DFT results

Al<sub>2</sub>Ir<sub>2</sub>NiMnV<sub>2</sub> (P-4m2) by r²SCAN with spin–orbit coupling -> orbital moments (spins along c, Mn) 0.031 μB, orbital moments (spins along c, Ni) 0.021 μB, orbital moments (spins along a, Mn) 0.006 μB, orbital moments (spins along a, Ni) 0.019 μB
Ni<sub>12</sub>Cr<sub>3</sub>W (P4/mmm) by r²SCAN with spin–orbit coupling -> orbital moments (spins along c, W) -0.059 μB, orbital moments (spins along a, W) -0.043 μB
Co<sub>2</sub>FeW (P4/mmm) by r²SCAN with spin–orbit coupling -> orbital moments (spins along c, W) -0.003 μB, orbital moments (spins along a, W) 0.000 μB, orbital moments (spins along a, Fe) 0.047 μB, orbital moments (spins along a, Co) -0.001 μB
Al<sub>8</sub>Fe<sub>4</sub>Zr (I4/mmm) by r²SCAN with spin–orbit coupling -> orbital moments (spins along c, Zr) -0.014 μB, orbital moments (spins along c, Fe) 0.047 μB, orbital moments (spins along a, Zr) -0.015 μB, orbital moments (spins along a, Fe) 0.045 μB
FeCrNb<sub>2</sub> (Fm-3m) by r²SCAN with spin–orbit coupling -> orbital moments (spins along c, Fe) 0.028 μB, orbital moments (spins along a, Fe) 0.026 μB
MnNaCs<sub>2</sub>F<sub>6</sub> (I4/mmm) by r²SCAN with spin–orbit coupling -> orbital moments (spins along a, Mn) -0.004 μB
Co<sub>5</sub>HfB<sub>2</sub> (Immm) by r²SCAN with spin–orbit coupling -> orbital moments (spins along c, Hf) -0.016 μB, orbital moments (spins along c, B) -0.002 μB, orbital moments (spins along a, Hf) -0.015 μB, orbital moments (spins along a, B) -0.002 μB
MnMgBr<sub>6</sub> (P-31m) by r²SCAN with spin–orbit coupling -> orbital moments (spins along c, Br) 0.013 μB, orbital moments (spins along [210], Br) 0.011 μB
Li3MoCl6 (P-31c) by r²SCAN with spin–orbit coupling -> orbital moments (spins along c, Cl) 0.002 μB, orbital moments (spins along [1 −1 0], Cl) 0.002 μB
Fe<sub>2</sub>SrBa<sub>2</sub>O<sub>6</sub> (I4/mmm) by r²SCAN with spin–orbit coupling -> orbital moments (spins along c, Fe) 0.019 μB, orbital moments (spins along [1 −1 0], Fe) 0.020 μB
Mn<sub>2</sub>Cu<sub>10</sub>Sb<sub>4</sub>S<sub>13</sub> (I-42m) by r²SCAN with spin–orbit coupling -> orbital moments (spins along c, Mn) 0.004 μB, orbital moments (spins along a, Mn) 0.007 μB
rhombohedral Cr2Se3 (R-3) by r²SCAN with spin–orbit coupling -> orbital moments (spins along c, Se) 0.009 μB, orbital moments (spins along a, Se) 0.010 μB
WMo2Br12 (tungsten molybdenum bromide) (P-31m, #162) by r²SCAN with spin–orbit coupling -> orbital moments (spins along c, Mo) -0.013 μB, orbital moments (spins along [1 −1 0], Mo) -0.013 μB
rhombohedral lanthanum orthoferrite (R-3c) by r²SCAN with spin–orbit coupling -> orbital moments (spins along c, Fe) 0.017 μB, orbital moments (spins along a, Fe) 0.018 μB
Fe<sub>3</sub>MnZr<sub>4</sub> (P4/mmm) by r²SCAN with spin–orbit coupling -> orbital moments (spins along a, Mn) -0.005 μB
Mn2Co2NiRhGa2 (P-4m2) by r²SCAN with spin–orbit coupling -> orbital moments (spins along c, Mn) 0.018 μB, orbital moments (spins along a, Mn) 0.018 μB